Calculated properties

monoclinic hafnium(IV) oxide in P21/c, monoclinic, Mg–Ti defect pair (MgHf–TiHf)
functional: r2SCAN
binding energy for Mg_{Hf}^{0} + Ti_{Hf}^{0} ⇌ (Mg_{Hf}–Ti_{Hf})^{0} (energy released on pairing): 0.35 eV
binding energy for Mg_{Hf}^{-2} + Ti_{Hf}^{0} ⇌ (Mg_{Hf}–Ti_{Hf})^{-2} (energy released on pairing): 0.23 eV
binding energy for Mg_{Hf}^{-2} + Ti_{Hf}^{-1} ⇌ (Mg_{Hf}–Ti_{Hf})^{-3} (energy released on pairing): -0.35 eV

Mg2Cd3TeS4 in I-4m2, tetragonal, Te monovacancy (VTe)
functional: HSE06
(+2/0) thermodynamic transition level above the valence band edge: 0.61 eV
(+2/0) thermodynamic transition level below the conduction band edge: 1.16 eV
acceptor ionization energy (0/-1): 1.31 eV
(0/-1) thermodynamic transition level below the conduction band edge: 0.46 eV
(-1/-2) thermodynamic transition level above the valence band edge: 1.55 eV
(-1/-2) thermodynamic transition level below the conduction band edge: 0.22 eV